DFT results

When a neutral S vacancy (next to 1 Sr and 3 Y) in SrCaY4S8 (R3m) (28-atom cell) is calculated with B1WC, the theoretical widest band gap in the vicinity of the Fermi level is 2.141 eV and the theoretical energy gap between occupied and unoccupied states is 1.189 eV.
We ran HISS+SOC on a neutral Se-on-S antisite (next to 3 Zr) in HfZr2S4Se2 (P-3m1) (36-atom cell) and found that its theoretical widest band gap in the vicinity of the Fermi level is 1.328 eV and its theoretical energy gap between occupied and unoccupied states is 1.328 eV.
When Se substituting for Sb in ZnSiSb2 (I-42d) (1 in 32) is calculated with DFT-HSE06, the theoretical widest band gap in the vicinity of the Fermi level is 0.601 eV and the theoretical energy gap between occupied and unoccupied states is 0.000 eV.
We ran DD-RSH-CAM on stannite Cu2CdSiTe4 (I-42m) and found that its theoretical widest band gap in the vicinity of the Fermi level is 1.373 eV and its theoretical energy gap between occupied and unoccupied states is 1.373 eV.
We ran TASK on substitutional Al on the Mg site in HgMgTe₂ (C2/c, no. 15) (25% Al) and found that its theoretical widest band gap in the vicinity of the Fermi level is 0.983 eV and its theoretical energy gap between occupied and unoccupied states is 0.000 eV.
We ran DFT (LDA) on AgInPtO4 (Imma) and found that its theoretical widest band gap in the vicinity of the Fermi level is 0.455 eV and its theoretical energy gap between occupied and unoccupied states is 0.455 eV.
When Zn₂SSe (Cm, no. 8) is calculated with TPSSh, the theoretical widest band gap in the vicinity of the Fermi level is 2.507 eV and the theoretical energy gap between occupied and unoccupied states is 2.507 eV.
We ran DSH on substitutional S on the O site (site 1 of 4) in monoclinic NbAlO₄ (1 in 32) and found that its theoretical widest band gap in the vicinity of the Fermi level is 5.289 eV and its theoretical energy gap between occupied and unoccupied states is 5.289 eV.
We ran DFT-HSE06 on a neutral Ti vacancy in CeTi2O6 (P-31m) (27-atom cell) and found that its theoretical widest band gap in the vicinity of the Fermi level is 1.169 eV, its theoretical energy gap between occupied and unoccupied states is 0.557 eV, its total magnetic moment per cell is 4 Bohr magnetons and its largest local spin magnetic moment μ_spin is 0.705 Bohr magnetons. As measured, undoped CeTi2O6 (C2/m) has a band gap of 2.7 eV.
We ran rev-vdW-DF2 on alpha-P3N5 (C2/c) and found that its theoretical widest band gap in the vicinity of the Fermi level is 3.624 eV and its theoretical energy gap between occupied and unoccupied states is 3.624 eV. In experiments on P3N5 (amorphous), the optical gap is 5.1 eV (film, approximate value).
When substitutional Br on the I site in SrHOI (C2/m, no. 12) (25% Br) is calculated with RS-DDH, the theoretical widest band gap in the vicinity of the Fermi level is 6.136 eV and the theoretical energy gap between occupied and unoccupied states is 6.136 eV.
When Mo substituting for Zr in Hf2ZrS3Se3 (R3) (1 in 4) is calculated with DFT-HSE06, the theoretical widest band gap in the vicinity of the Fermi level is 1.109 eV, the theoretical energy gap between occupied and unoccupied states is 0.000 eV, the total magnetic moment per cell is 2 Bohr magnetons and the largest local spin magnetic moment μ_spin is 1.830 Bohr magnetons.